First-principles data

We ran HSE06 on r2SCAN geometries on an O atom (bonded to 2 In, 1 Ga and 1 Zn; 3.39 Å from the defect) at an O vacancy (charge 0; the missing O was bonded to 1 Ga and 2 Zn; nearest metals Zn at 1.5 Å, Ga at 1.7 Å, Zn at 1.9 Å, Zn at 3.2 Å and Zn at 3.5 Å) in amorphous InGaZnO4 cooled from the melt at 3 K/ps (remark: such values missed their lab check; a learned potential made the glass) and found that its ¹⁷O quadrupolar coupling constant C_Q is 2.62 MHz.

We ran LAK on r2SCAN geometries on an O atom (of a hydroxyl; neighbours Zn at 1.91 Å (which has 4 O), Zn at 2.03 Å (4 O), In at 2.28 Å (6 O); H at 1.017 Å; 1.02 Å from the defect) at interstitial H (charge -1; as a hydroxyl; nearest metals Zn at 2.4 Å, In at 2.5 Å, Zn at 2.7 Å, Zn at 2.7 Å and In at 2.9 Å) in amorphous In-Ga-Zn-O (In:Ga:Zn = 2:1:2) (remark: such values missed their lab check; a learned potential made the glass; metals trap two of the electrons, and in HSE06 such forms are almost never as stable as charge +1; includes a lasting rearrangement of the glass) and found that its ¹⁷O quadrupolar coupling constant C_Q is -4.69 MHz and its EFG asymmetry parameter η is 0.77.

When an O atom (bonded to 1 Ga and 2 Zn; 3.88 Å from the defect) at interstitial H (charge -1; as a hydroxyl; nearest metals Zn at 2.6 Å, Zn at 2.6 Å, Zn at 2.6 Å, Zn at 2.7 Å and Zn at 2.7 Å) in amorphous ternary oxide containing gallium and zinc in a mole ratio of 2 to 1 is calculated with HSE06 on r2SCAN geometries (remark: such values missed their lab check; a learned potential made the glass; metals trap two of the electrons, and in HSE06 such forms are almost never as stable as charge +1; includes a lasting rearrangement of the glass), the ¹⁷O quadrupolar coupling constant C_Q is 5.57 MHz.

When an O atom (bonded to 3 Ga; 3.59 Å from the defect) at an O vacancy holding one H (charge +1; as H on metal; the missing O was bonded to 3 Ga; nearest metals Ga at 1.8 Å, Ga at 2.0 Å, Ga at 2.0 Å, Zn at 3.2 Å and Ga at 3.4 Å) in amorphous ternary oxide containing gallium and zinc in a mole ratio of 5 to 1 is calculated with LAK on r2SCAN geometries (remark: such values missed their lab check; a learned potential made the glass; includes a lasting rearrangement of the glass), the ¹⁷O quadrupolar coupling constant C_Q is -3.74 MHz.

When an O atom (bonded to 2 In and 2 Zn; 3.20 Å from the defect) at an O vacancy holding one H (charge +1; as H on metal; the missing O was bonded to 4 In; nearest metals In at 2.1 Å, In at 2.1 Å, In at 2.4 Å, In at 2.5 Å and In at 3.6 Å) in amorphous ternary oxide containing indium and zinc in a mole ratio of 1 to 1 is calculated with LAK on r2SCAN geometries (remark: such values missed their lab check; a learned potential made the glass), the ¹⁷O quadrupolar coupling constant C_Q is -1.69 MHz.

When an O atom (bonded to 2 In, 1 Ga and 1 Zn; 2.69 Å from the defect) at an O vacancy holding one H (charge -1; as H on metal; the missing O was bonded to 1 Ga and 2 Zn; nearest metals In at 1.6 Å, In at 1.8 Å, Zn at 1.9 Å, Zn at 3.5 Å and In at 3.6 Å) in amorphous In-Ga-Zn-O (In:Ga:Zn = 5:1:3) is calculated with r2SCAN (remark: such values missed their lab check; a learned potential made the glass; it may ionize in a larger cell; metals trap two of the electrons, and in HSE06 such forms are almost never as stable as charge +1), the ¹⁷O quadrupolar coupling constant C_Q is -3.23 MHz and the EFG asymmetry parameter η is 0.56.

When an O atom (bonded to 4 In at 2.16 to 2.37 Å) in amorphous In-Ga-Zn oxide (In:Ga:Zn = 3:1:1) (defect-free, quenched sample 4) is calculated with r2SCAN (remark: such values missed their lab check; a learned potential made the glass), the ¹⁷O quadrupolar coupling constant C_Q is 2.52 MHz and the EFG asymmetry parameter η is 0.72.

When an O atom (bonded to 1 In and 3 Zn; 1.91 Å from the defect) at interstitial H (charge -1; as a hydroxyl; nearest metals Zn at 2.4 Å, Zn at 2.5 Å, Zn at 2.6 Å, Zn at 2.6 Å and Zn at 2.7 Å) in amorphous ternary oxide containing indium and zinc in a mole ratio of 1 to 3 is calculated with HSE06 on r2SCAN geometries (remark: such values missed their lab check; a learned potential made the glass; it may ionize in a larger cell; metals trap two of the electrons, and in HSE06 such forms are almost never as stable as charge +1), the ¹⁷O quadrupolar coupling constant C_Q is 2.08 MHz.

When an O atom (bonded to 1 Ga and 3 Zn; 3.32 Å from the defect) at an O vacancy (charge +2; the missing O was bonded to 1 In, 1 Ga and 2 Zn; nearest metals In at 2.4 Å, Zn at 2.5 Å, Zn at 2.8 Å, Ga at 3.0 Å and Ga at 3.3 Å) in amorphous In-Ga-Zn-O (In:Ga:Zn = 1:3:2) is calculated with HSE06 on r2SCAN geometries (remark: such values missed their lab check; a learned potential made the glass; the sign means little, as η is near 1), the ¹⁷O quadrupolar coupling constant C_Q is 4.17 MHz.

When an O atom (bonded to 4 In at 2.15 to 2.39 Å) in non-crystalline In2O3 (defect-free, quenched sample 4) is calculated with r2SCAN (remark: such values missed their lab check; a learned potential made the glass), the ¹⁷O quadrupolar coupling constant C_Q is 3.28 MHz and the EFG asymmetry parameter η is 0.40.

When an O atom (neighbours Zn at 1.95 Å (which has 4 O), Zn at 1.95 Å (4 O), Ga at 2.08 Å (4 O), Zn at 2.11 Å (5 O); 3.87 Å from the defect) at an O vacancy holding one H (charge -1; as H on metal; the missing O was bonded to 1 Ga and 3 Zn; nearest metals Zn at 1.4 Å, Zn at 1.9 Å, Zn at 2.0 Å, Ga at 2.3 Å and Zn at 3.3 Å) in amorphous ternary oxide containing gallium and zinc in a mole ratio of 1 to 5 is calculated with LAK on r2SCAN geometries (remark: such values missed their lab check; a learned potential made the glass; it may ionize in a larger cell; metals trap two of the electrons, and in HSE06 such forms are almost never as stable as charge +1), the ¹⁷O quadrupolar coupling constant C_Q is 3.47 MHz and the EFG asymmetry parameter η is 0.40.

When an O atom (bonded to 1 In and 3 Zn; 3.43 Å from the defect) at an O vacancy (charge +2; the missing O was bonded to 2 In and 1 Ga; nearest metals In at 2.2 Å, Ga at 2.5 Å, In at 2.5 Å, Zn at 3.4 Å and In at 3.9 Å) in amorphous In-Ga-Zn oxide (In:Ga:Zn = 1:1:2) is calculated with r2SCAN (remark: such values missed their lab check; a learned potential made the glass; includes a lasting rearrangement of the glass), the ¹⁷O quadrupolar coupling constant C_Q is -2.84 MHz and the EFG asymmetry parameter η is 0.32.

When an O atom (of a hydroxyl; neighbours Zn at 1.93 Å (which has 4 O), Zn at 2.00 Å (4 O); H at 0.973 Å; 0.97 Å from the defect) at interstitial H (charge -1; as a hydroxyl; nearest metals Zn at 2.5 Å, Zn at 2.7 Å, Zn at 2.8 Å, Ga at 2.9 Å and Ga at 3.0 Å) in amorphous ternary oxide containing gallium and zinc in a mole ratio of 1 to 2 is calculated with LAK on r2SCAN geometries (remark: such values missed their lab check; a learned potential made the glass; it may ionize in a larger cell; metals trap two of the electrons, and in HSE06 such forms are almost never as stable as charge +1; the sign means little, as η is near 1), the ¹⁷O quadrupolar coupling constant C_Q is -6.65 MHz and the EFG asymmetry parameter η is 0.94.

We ran LAK on r2SCAN geometries on an O atom (bonded to 3 In; 3.20 Å from the defect) at interstitial H (charge -1; as H on metal; nearest metals In at 1.8 Å, In at 2.3 Å, Zn at 2.4 Å, Zn at 3.0 Å and Zn at 3.1 Å) in amorphous In-Ga-Zn-O (In:Ga:Zn = 2:1:1) (remark: such values missed their lab check; a learned potential made the glass; usually not the lowest form at this charge) and found that its ¹⁷O quadrupolar coupling constant C_Q is 4.07 MHz.

When an O atom (bonded to 3 In; 3.77 Å from the defect) at interstitial H (charge +1; as a hydroxyl; nearest metals Zn at 2.2 Å, In at 2.5 Å, In at 2.6 Å, In at 2.7 Å and In at 2.9 Å) in amorphous In-Ga-Zn-O (In:Ga:Zn = 10:1:1) is calculated with r2SCAN (remark: such values missed their lab check; a learned potential made the glass), the ¹⁷O quadrupolar coupling constant C_Q is 2.28 MHz and the EFG asymmetry parameter η is 0.67.

We ran r2SCAN on an O atom (bonded to 1 In and 2 Ga; 3.90 Å from the defect) at an O vacancy (charge 0; the missing O was bonded to 1 In and 2 Ga; nearest metals Ga at 1.6 Å, Ga at 1.7 Å, In at 2.0 Å, Ga at 3.0 Å and Ga at 3.3 Å) in amorphous In-Ga-Zn oxide (In:Ga:Zn = 1:4:1) (remark: such values missed their lab check; a learned potential made the glass; the sign means little, as η is near 1) and found that its ¹⁷O quadrupolar coupling constant C_Q is -2.23 MHz and its EFG asymmetry parameter η is 0.94.

We ran r2SCAN on an O atom (bonded to 2 Ga and 1 Zn; to 1 In, 2 Ga and 1 Zn without the defect; 3.71 Å from the defect) at interstitial H (charge -1; as a hydroxyl; nearest metals Ga at 2.3 Å, Zn at 2.3 Å, In at 2.6 Å, Ga at 2.8 Å and Ga at 3.0 Å) in amorphous In-Ga-Zn-O (In:Ga:Zn = 1:2:1) (remark: such values missed their lab check; a learned potential made the glass; it may ionize in a larger cell; metals trap two of the electrons, and in HSE06 such forms are almost never as stable as charge +1) and found that its ¹⁷O quadrupolar coupling constant C_Q is -3.94 MHz and its EFG asymmetry parameter η is 0.75.

When an O atom (bonded to 2 In and 1 Zn; 3.00 Å from the defect) at interstitial H (charge -1; as H on metal; nearest metals Zn at 1.7 Å, In at 2.0 Å, Zn at 2.4 Å, Ga at 3.2 Å and In at 3.2 Å) in amorphous In-Ga-Zn oxide (In:Ga:Zn = 4:2:3) is calculated with LAK on r2SCAN geometries (remark: such values missed their lab check; a learned potential made the glass; usually not the lowest form at this charge), the ¹⁷O quadrupolar coupling constant C_Q is 5.19 MHz.

When an O atom (bonded to 3 In and 1 Ga at 1.90 to 2.30 Å) in amorphous In-Ga-Zn-O (In:Ga:Zn = 4:1:1) (defect-free, quenched sample 4) is calculated with r2SCAN with semicore states (remark: such values missed their lab check; a learned potential made the glass), the ¹⁷O quadrupolar coupling constant C_Q is 2.00 MHz.

When an O atom (bonded to 2 In and 1 Ga at 1.85 to 2.21 Å) in amorphous In-Ga-Zn-O (In:Ga:Zn = 2:3:1) (defect-free, quenched sample 1) is calculated with HSE06 on r2SCAN geometries (remark: such values missed their lab check; a learned potential made the glass), the ¹⁷O quadrupolar coupling constant C_Q is -4.39 MHz.

When an O atom (bonded to 1 In and 2 Ga; 3.72 Å from the defect) at an O vacancy (charge +2; the missing O was bonded to 2 In and 1 Ga; nearest metals In at 2.0 Å, In at 2.4 Å, Ga at 2.6 Å, Ga at 3.0 Å and Ga at 3.4 Å) in amorphous In-Ga-Zn-O (In:Ga:Zn = 3:2:1) is calculated with r2SCAN (remark: such values missed their lab check; a learned potential made the glass), the ¹⁷O quadrupolar coupling constant C_Q is 4.85 MHz and the EFG asymmetry parameter η is 0.51.

We ran r2SCAN on an O atom (neighbours Ga at 1.86 Å (which has 4 O), In at 2.12 Å (5 O), In at 2.28 Å (6 O), In at 2.47 Å (5 O); 2.33 Å from the defect) at interstitial H (charge -1; as H on metal; nearest metals In at 1.9 Å, Zn at 1.9 Å, Zn at 2.4 Å, In at 2.5 Å and Ga at 3.2 Å) in amorphous In-Ga-Zn-O (In:Ga:Zn = 5:1:6) (remark: such values missed their lab check; a learned potential made the glass; usually not the lowest form at this charge) and found that its ¹⁷O quadrupolar coupling constant C_Q is 4.62 MHz and its EFG asymmetry parameter η is 0.32.

When an O atom (bonded to 2 In and 1 Ga at 1.85 to 2.07 Å) in amorphous In-Ga-Zn-O (In:Ga:Zn = 3:1:2) (defect-free, quenched sample 1) is calculated with r2SCAN with semicore states (remark: such values missed their lab check; a learned potential made the glass), the ¹⁷O quadrupolar coupling constant C_Q is 3.10 MHz.

When an O atom (bonded to 2 In and 1 Ga; to 2 In and 2 Ga without the defect; 2.71 Å from the defect) at an O vacancy (charge +2; the missing O was bonded to 1 In and 2 Ga; nearest metals Ga at 2.0 Å, In at 2.4 Å, Ga at 2.5 Å, Ga at 3.4 Å and Ga at 3.7 Å) in amorphous ternary oxide containing indium and gallium in a mole ratio of 1 to 5 is calculated with r2SCAN (remark: such values missed their lab check; a learned potential made the glass; the structure isn't a minimum in HSE06; includes a lasting rearrangement of the glass), the ¹⁷O quadrupolar coupling constant C_Q is 3.07 MHz and the EFG asymmetry parameter η is 0.56.

When an O atom (bonded to 2 In and 1 Ga; 3.35 Å from the defect) at interstitial H (charge +1; as a hydroxyl; nearest metals Ga at 2.3 Å, Ga at 2.4 Å, Ga at 2.6 Å, Zn at 2.7 Å and In at 2.7 Å) in amorphous In-Ga-Zn-O (In:Ga:Zn = 2:2:1) is calculated with HSE06 on r2SCAN geometries (remark: such values missed their lab check; a learned potential made the glass), the ¹⁷O quadrupolar coupling constant C_Q is 5.01 MHz.

When an O atom (bonded to 3 Zn; 3.21 Å from the defect) at an O vacancy holding one H (charge +1; as H on metal; the missing O was bonded to 2 Ga and 2 Zn; nearest metals Ga at 1.9 Å, Zn at 2.1 Å, Zn at 2.5 Å, Ga at 3.0 Å and Zn at 3.1 Å) in amorphous In-Ga-Zn-O (In:Ga:Zn = 1:3:6) is calculated with LAK on r2SCAN geometries (remark: such values missed their lab check; a learned potential made the glass), the ¹⁷O quadrupolar coupling constant C_Q is 4.36 MHz.

We ran HSE06 on r2SCAN geometries on an O atom (bonded to 3 In; 3.78 Å from the defect) at interstitial H (charge +1; as a hydroxyl; nearest metals In at 2.6 Å, In at 2.6 Å, Ga at 2.8 Å, In at 2.8 Å and In at 3.2 Å) in amorphous ternary oxide containing indium and gallium in a mole ratio of 3 to 1 (remark: such values missed their lab check; a learned potential made the glass; includes a lasting rearrangement of the glass) and found that its ¹⁷O quadrupolar coupling constant C_Q is -3.83 MHz.

We ran LAK on r2SCAN geometries on an O atom (bonded to 1 In and 3 Zn; 3.32 Å from the defect) at interstitial H (charge -1; as H on metal; nearest metals Zn at 1.6 Å, Zn at 1.9 Å, Zn at 2.1 Å, Zn at 2.3 Å and Zn at 3.0 Å) in amorphous In-Ga-Zn oxide (In:Ga:Zn = 2:1:3) (remark: such values missed their lab check; a learned potential made the glass; usually not the lowest form at this charge) and found that its ¹⁷O quadrupolar coupling constant C_Q is 3.50 MHz.

When an O atom (bonded to 3 In; 1.53 Å from the defect) at interstitial H (charge -1; as a hydroxyl; nearest metals In at 2.5 Å, In at 2.6 Å, In at 2.6 Å, In at 2.7 Å and In at 3.0 Å) in amorphous ternary oxide containing indium and zinc in a mole ratio of 5 to 1 is calculated with LAK on r2SCAN geometries (remark: such values missed their lab check; a learned potential made the glass; it may ionize in a larger cell; metals trap two of the electrons, and in HSE06 such forms are almost never as stable as charge +1; includes a lasting rearrangement of the glass), the ¹⁷O quadrupolar coupling constant C_Q is 2.79 MHz.